| Crystal | Space group | System | Functional | Remark | Result |
|---|---|---|---|---|---|
| bare TiN(100) | - | reaction Si(nBu)(OH)3 → C4H11O3Si* + H* (by O-H scission, with the H going to the surface's N; Si(nBu)(OH)3 = butyltrihydroxysilane), 1.16 nm² cell | r2SCAN+rVV10 | - | d_TS(H–N) of the bond formed in the reaction 1.37 Å; d_TS(O–H) of the bond cleaved in the reaction 1.16 Å; lower limit of the transition-state imaginary frequency 838 cm^-1; zero-point correction to the TS energy referenced to the separated reactants -0.08 eV |
| bare (0001)-oriented ruthenium surface | - | O atom (in C5O5W; bonded to C; one of 3 alike) of reacted W(CO)6 (split into C5O5W (on Ru) and CO (on Ru)), θ = 0.99 nm⁻² | r2SCAN on r2SCAN+rVV10 geometries | other products may be lower | ground-state partial charge on O from Bader analysis -1.13 e; Bader charge on core-ionised O, counting the hole's positive charge -0.73 e; change in adsorbate Bader electron population from the ground state to the core-hole state (overestimates electron transfer) 0.88; max–min spread in initial-state O 1s chemical shifts among like atoms 0.31 eV |
| Nb(110) with adsorbed HfCl4 and no other surface species or termination layer | - | molecular adsorption, coverage 0.81 nm⁻² | r2SCAN+rVV10 | partly dissociated, with a bond stretched by over 18%; at best metastable, as a reacted form is lower in r2SCAN+rVV10 | distortion energy of the surface on adsorption 0.55 eV; deformation energy of the adsorbate 3.76 eV; adsorbate-slab interaction energy, excluding deformation energies -7.69 eV; nonlocal dispersion contribution to the adsorption energy -0.74 eV; zero-point energy change upon adsorption (ΔZPE) 0.00 eV; highest harmonic vibrational frequency of the adsorbate 286 cm^-1 |
| 2H-MoS2 | P63/mmc | C on Mo's site | DD-RSH-CAM | - | (0/-1) charge transition level above the VBM 0.48 eV; (0/-1) charge transition level below the CBM 0.99 eV; (-1/-2) charge transition level above the VBM 1.15 eV; (-1/-2) charge transition level below the CBM 0.31 eV |
| diamond cubic elemental silicon | Fd-3m | Se_Si, q = +2, defect density 1×10²⁰ cm⁻³, without phonon-carrier scattering | r2SCAN + T-matrix and Boltzmann transport | this method missed its lab check on dopants that give free carriers | drop in κ_lat at T = 300 K 47 %; 1/κ_defective − 1/κ_pristine at 300 K 5.3 m K/kW |
| bare Mo(110) | - | surface Mo atom (bonded to 10 Mo, and to O and Si of the adsorbate; 0.1 Å above the adsorbate-free surface's top heavy atom) beside intact adsorbed Si(OEt)4, coverage 0.89 per nm² | PBEsol ΔSCF on r2SCAN+rVV10 geometries | its lab check passed, but had no case like this; partly dissociated, with a bond stretched by over 18% | E_B(Mo 3d5/2) (E_F = 0, calibrated to one experimental line) 227.78 eV; binding energy offset of the molybdenum 3d5/2 photoemission peak from the substrate's own peak -0.12 eV |
| the Σ43 (761)[-111] symmetric tilt grain boundary in bcc W | - | - | r²SCAN | - | largest interstitial void radius, measured to the nearest nucleus 2.04 Å |
| splitting of the silicon model compound SiH2(SiH3)-SiH3 at the Si-Si bond by the F⁻ anion in water | - | associative pathway, 3 additional explicit waters, etchant concentration 1 mol/L | ωB97M-V/C-PCM//B3LYP-D4 | this method missed its lab check; no saddle was found, so a constrained structure stands in for it | free energy of the second transition state (Si–Si bond breaking) with respect to the isolated reactants at 25 °C 94.7 kJ/mol |
| Cu (111), bare | - | full inhibitor layer of ethanol (bound by EtOH → C2H5O* + ½ H2), A = 1.48 nm², θ = 4.7 molecules nm⁻² | r2SCAN+rVV10 | - | work function Φ 3.20 eV |
| Ni(PF3)4 adsorbed on hydroxylated α-Al2O3(0001), with 15.3 bridging OH per nm² | - | coverage 0.73 per nm², intact | r2SCAN+rVV10 | - | shortest H-bond distance r(H···F), surface O-H donor 2.14 Å; largest change in P–F bond distance upon adsorption 0.010 Å |
| the aqueous equilibrium [Fe(C2HO4)(H2O)5]²⁺ ⇌ [Fe(C2O4)(H2O)4]⁺ + H2O + H⁺ | - | ligand, in any protonation state: oxalate | PBE0-D3(BJ)/SMD//B3LYP-D4 with no outer waters and a literature proton hydration energy | the same calculation in ωB97M-V/SMD missed its lab check; the method's mean absolute error on like measurements is 4.1 log units | pK_a at 25 °C -9.5 |
| CHNH adsorbed on the Si-terminated NbSi2(10-12) surface | - | - | rev-vdW-DF2 | this method missed its lab check | formation energy w.r.t. CH4(g) + NH3(g) + H2(g) 0.87 eV |
| fluorinated m-HfO2(-111) slab with F coverage of 18.3 nm⁻² | - | one impact of a neutral 50 eV Ar atom, incident along the normal, aimed at a point 0.1 Å from the middle of the widest gap between the top atoms, on a line that passes 1.73 Å from F 1.0 Å above the top and 1.85 Å from F 0.3 Å above the top, slab at 0 K | r2SCAN+rVV10 on r2SCAN geometries | not checked against measurements; a longer run might end differently; one trajectory, not a mean; too near zero to tell its sign | net impact-induced energy change after slab relaxation, counting departed species at rest and taking the unimpacted slab plus free projectile as zero 0.08 eV |
| P21/c monoclinic phase of Hf0.5Zr0.5O2 with N dopants at 6.25% of anion sites and charge-neutralizing O vacancies at 3.12% of sites | - | relaxed lattice parameters and positions (zero stress), one Hf16Zr16O58N4 SQS, no configurational averaging | HSE06 on r2SCAN+rVV10 geometries | not checked against measurements | calculated band gap (counting any defect levels) 4.45 eV |
| isolated slab with 8 metal-atom layers built from bulk P21/c Hf0.5Zr0.5O2 in the (001) orientation | - | layered Hf/Zr ordering, 2 adsorbed H2O per face, 27 Å² surface cell | r2SCAN+rVV10 | the same calculation in HSE06 missed its lab check; sensitive to the arrangement of H; the k-mesh can miss a band edge | ionisation energy from the bulk band edge (face with the higher vacuum level) 6.48 eV; IP (bulk VBM, lower-vacuum-level side) 6.17 eV |
| initially bare InP(110), after adsorbing 16.3 Cl per nm² | - | reaction Cl(g) → Cl(surface), 1.47 nm² cell | RPBE//r2SCAN+rVV10 | r2SCAN+rVV10 missed its lab check on metals; a rebuilt layer, which a real surface needn't reach | mean ΔE_rxn from zero up to this coverage -2.43 eV |
| W2C | P-31m | dissolved Mo, rich limits set by the pure elements or spontaneous vacancies, ignoring other compounds | r²SCAN | not checked against measurements | activation energy for interstitial diffusion at equilibrium under W-rich conditions, referenced to the most stable site 6.98 eV; activation energy for interstitial diffusion at equilibrium under C-rich conditions, referenced to the most stable site 7.02 eV |
| RuAl | Pm-3m | in compression along [100], other stresses relaxed | r²SCAN | - | lateral strain ε_lat normal to the plane containing the load axis and [010] at 0.8% longitudinal compressive strain 0.3 %; lateral strain ε_lat normal to the plane containing the load axis and [010] at 2% longitudinal compressive strain 0.6 %; lateral strain ε_lat normal to the plane containing the load axis and [010] at 4% longitudinal compressive strain 1.3 %; lateral strain ε_lat normal to the plane containing the load axis and [010] at 6% longitudinal compressive strain 2.0 %; lateral strain ε_lat normal to the plane containing the load axis and [010] at 8% longitudinal compressive strain 2.7 %; lateral strain ε_lat normal to the plane containing the load axis and [010] at 10% longitudinal compressive strain 3.4 % |
| cubic rhodium aluminide (RhAl) | Pm-3m | isolated 0.45 nm thick (100) slab, thickness 3 atomic layers, two Al-terminated surfaces, T = 300 K, I ∥ [011] | PBEsol on rescaled r2SCAN geometries | not checked against measurements; the relaxation wasn't fully converged; functionals differ widely on its moments | width-normalised ballistic conductance for a chemical potential shift of -0.2 eV 4.23 G₀/nm; width-normalised ballistic conductance for a chemical potential shift of -0.1 eV 5.39 G₀/nm; width-normalised ballistic conductance for a chemical potential shift of +0.1 eV 6.99 G₀/nm; width-normalised ballistic conductance for a chemical potential shift of +0.2 eV 7.10 G₀/nm |
| clean silicon (001) 2×1 surface with one tin atom in the nearest like top-layer site not bonded to the site | - | reaction SiH4(g) → SiH3* + H* (dissociative adsorption) at the two atoms of one dimer (bare Si and bare Si), 2.36 nm² surface cell | rev-vdW-DF2//r2SCAN+rVV10 | not checked against measurements | adsorption energy prior to reaction, negative for binding -0.32 eV; reaction energy ΔE, separated reactants → product -1.99 eV |
| the aqueous cleavage of the Si-O bond of Si(CH3)3-OSi(OH)3 (a cluster model of a silylated oxide or low-k film) by acid hydrolysis with H3O⁺ | - | 3 further explicit waters, etchant at 1 mol/L, direct path with no adduct | ωB97M-V/C-PCM//B3LYP-D4 | this method missed its lab check; probably too high, as the hydronium must stay beside the bond | complexation free energy at 25 °C (reactant complex minus separated reactants) 32.5 kJ/mol; Gibbs energy of the transition state relative to the separated reactants (Si-O forms, Si-O breaks and H transfer, 25 °C) 93.0 kJ/mol; G_rel of the product complex (25 °C, reference: infinitely separated reactants) 47.7 kJ/mol |
| the gas-phase ion-pair formation e⁻ + SbH2(SiMe3) → SbH2⁻ + SiMe3⁺ + e⁻ | - | - | r2SCAN-D4//ωB97X-D3(BJ) | not checked against measurements | 0 K thermochemical threshold energy 7.47 eV |
| wurtzite ZnO:In with 12.5% cation-site substitution and 6.25% of cation sites vacant for charge compensation | - | relaxed lattice parameters and positions (zero stress), one Zn39In6O48 SQS, no configurational averaging | r2SCAN+rVV10 | - | theoretical density 5.786 g/cm³; effective polar phonon frequency normal to the c axis 381 cm^-1; effective frequency of polar phonons polarized along c 326 cm^-1 |
| c-Ge (Fd-3m) containing 1.4×10²¹ Al atoms per cm³ on lattice sites (3.12 at.%) | - | neutral dopants arranged periodically, fixed undoped r2SCAN cell, without spin-orbit interaction, E_c evaluated at L | r²SCAN | the same calculation in HSE06 missed its lab check | optical band gap widening of the undoped host with the same number of holes in the rigid-band model 0.923 eV; optical effective mass of the undoped host at the same hole concentration in the rigid-band approximation 0.316 m₀; unscreened plasma energy of the undoped host in the rigid-band approximation at the same hole concentration 2.44 eV |
| amorphous In-Ga-Zn oxide (In:Ga:Zn = 3:1:1) | - | 98 O atoms, defect-free, quenched sample 1 | LAK on r2SCAN geometries | such values missed their lab check; a learned potential made the glass | mean absolute C_Q(¹⁷O) (all sites) 2.98 MHz; average absolute nuclear quadrupole coupling constant (C_Q) of ¹⁷O for the 37 sites with 3-fold metal coordination 4.11 MHz; average absolute nuclear quadrupole coupling constant (C_Q) of ¹⁷O for the 61 sites with 4-fold metal coordination 2.30 MHz |
| orthorhombic titanium disilicide (TiSi2) | Cmcm | Ni_Si, Si 4c site with nearest-neighbor Si at 2.38 Å | r2SCAN + defect scattering theory | not checked against measurements | orientationally averaged specific residual resistivity (dilute limit) 45.2 μΩ cm per at.%; specific residual resistivity along the a axis (dilute limit) 34.6 μΩ cm per at.%; residual resistivity increase per at.% of defects along [010], dilute limit 72.7 μΩ cm per at.%; c-axis residual resistivity per atomic percent in the dilute limit 28.3 μΩ cm per at.% |
| dissociation of adsorbed SiIOH into SiOH* and I* on Si-terminated t-MoSi2(112) (tetragonal) | - | - | rev-vdW-DF2 | this method missed its lab check | activation barrier relative to the adsorbed reactant 0.09 eV |
| Mg-doped GaAs (F-43m, 8.1×10²⁰ cm⁻³, 3.7% of Ga sites substituted) | - | periodic neutral impurities, r2SCAN lattice of the undoped host | r²SCAN | not checked against measurements | calculated band gap change due to dopant-induced lattice strain alone -0.044 eV |
| α-cristobalite SiO2(101) surface with 4.9 Si-CH3 groups per nm² | - | C atom (in C2H6N; bonded to 3 H and N; 0.2 Å above the adsorbate-free surface's top heavy atom; one of 2 alike) of reacted Sn(NMe2)4 (split into C7H21N3Sn (with CH3 from the slab, with no bond to the surface) and C2H6N (on Si)), θ = 0.61 nm⁻² | r2SCAN ΔSCF on r2SCAN+rVV10 geometries | its lab check passed, but had no case like this; other products may be lower | C 1s core-electron binding energy (CEBE) from the adsorbate-free substrate's vacuum level on a scale anchored to one measured line 290.05 eV |
| dissociation of adsorbed BF into adsorbed B and F on Rh(111) | - | - | rev-vdW-DF2 | this method missed its lab check | activation barrier relative to the adsorbed reactant 2.58 eV |
| overlayer of Al2O3 on (001)-oriented In0.5Ga0.5As terminated by cations | - | O atom (bonded to 4 Al at 1.86 to 2.05 Å; 5.2 Å from the defect's centre; 5.2 Å into the amorphous Al2O3 from the interface) at an O vacancy (charge +2; 5.8 Å into the amorphous Al2O3 from the interface) in a stack | PBEsol ΔSCF on HSE06 geometries | atoms' shifts narrowly missed their lab check; one small model of the interface; the alloy is an ordered stand-in; atoms move off their sites | O 1s CLS vs. the same atom with the defect absent 1.65 eV; O 1s chemical shift due to initial-state effects, relative to the same atom in the defect-free system 1.79 eV; final-state relaxation contribution to the O 1s BE shift vs. the same atom with no defect -0.14 eV |
| ferroelectric lithium metatantalate | - | Ti_Li | r²SCAN | the spin is unsure | unpaired-electron count n_unp at a net charge of +3 0.0; unpaired-electron count n_unp at a net charge of +2 1; unpaired-electron count n_unp at a net charge of 0 1; unpaired-electron count n_unp at a net charge of -1 0.0; m_loc(Ti), q = +2, PAW-sphere projection 0.74 μ_B; m_loc(Ti), q = 0, PAW-sphere projection 0.69 μ_B |